Calculated properties

Compound	Symmetry	System	Method	²⁵Mg quadrupolar coupling constant CQ [MHz]	net unpaired spin inside the atomic Voronoi polyhedron [electrons]
MgO	Fm-3m	Ag on Mg's site, charge +2, spin 1/2, about D4h symmetry, nucleus: Mg with 6 O at 2.04 to 2.11 Å, 4.28 Å from the atom with the most spin, mean of 2 alike	PBEsol on HSE06 geometries	0.20	0.009